DFT results

- intermetallic Th3RuPt2Al3 in P-62c, No. 190: r2SCAN net moment 0.0 μB/atom
- C2Cl2HfSc2 in R-3m, No. 166: r2SCAN+rVV10 net moment 0.0 μB/atom
- barium copper zirconium oxide (Ba2CuZrO5) in P4/mmm, No. 123: PBEsol (remark: the magnetic order is undecided) net moment 0.1 μB/atom
- intermetallic NbIrSn in F-43m, No. 216: r2SCAN net moment 0.0 μB/atom
- NbRhSi in Pnma: PBEsol net moment 0.0 μB/atom
- lanthanum cobalt silicide (LaCo8Si5) in I4/mcm, No. 140: r2SCAN net moment 0.6 μB/atom
- TiTaBe2B2 in P63/mmc: r2SCAN net moment 0.0 μB/atom
- cesium zinc arsenide (CsZn4As3) in P4/mmm, No. 123: PBE net moment 0.0 μB/atom